## Tl (0001) contact to ML SnS₂
r2SCAN+rVV10 results
unrelaxed separation energy per unit area: 0.620 J/m2
equilibrium interlayer distance d_eq: 2.787 Å
WF of the contact: 3.672 eV
vacuum-level shift ΔE_vac upon sheet adsorption: 1.421 eV

## Ag (111) in contact with Ga-terminated 211 MAX-structured Ti₂GaC (0001)
r2SCAN+rVV10 results
separation work: 2.26 J/m2
work of adhesion W_ad (at most 2γ_metal): 2.26 J/m2
contact angle (CA): 35 °
interlayer distance at the interface: 2.19 Å

## β-Al₁.₂₅In₀.₂₅Ga₀.₅O₃/β-(AlₓGa₁₋ₓ)₂O₃ (x = 0.25) grown on β-Ga₂O₃(2̄01)
a dielectric-dependent hybrid with spin–orbit coupling results
CBM of β-Al₀.₅Ga₁.₅O₃ relative to β-Al₁.₂₅In₀.₂₅Ga₀.₅O₃: -0.443 eV
calculated bandgap of β-Al₁.₂₅In₀.₂₅Ga₀.₅O₃: 5.958 eV
calculated bandgap of β-Al₀.₅Ga₁.₅O₃: 5.409 eV

## SiTe₂ (011̄1) (P3̄m1)/SnF₄ (001) (I4/mmm) contact
r2SCAN+rVV10 with HSE06 band edges results
remark: this method failed a lab check: a barrier's change between two metals on one substrate
n-type Schottky barrier height: 0.08 eV
p-type Schottky barrier height: 5.46 eV

## YPt₂ contact to GaP (100)
r2SCAN with HSE06 band edges results
remark: this method failed its lab check
n-type Schottky barrier height: 0.96 eV
p-type Schottky barrier height: 1.27 eV

## RhBi contact to CdS (0001̄)
r²SCAN results
interface energy: 0.51 J/m2

## ZnTe (111)B (F4̄3m)/Ge₂Sb₂Te₅ (0001) (P3̄m1) heterojunction
r2SCAN+rVV10 with HSE06 band edges results
VBM of ZnTe relative to Ge₂Sb₂Te₅: 0.32 eV
CBM of ZnTe relative to Ge₂Sb₂Te₅: 2.02 eV

## a-Y₀.₉Ti₀.₁O₀.₉₄N₀.₄ in contact with ML WSe₂
r2SCAN with hybrid band edges results
remark: a learned potential made the glass; this method failed its lab check
CBM of Y₀.₉Ti₀.₁O₀.₉₄N₀.₄ relative to WSe₂: 2.295 eV
VBM of WSe₂ relative to Y₀.₉Ti₀.₁O₀.₉₄N₀.₄: -0.026 eV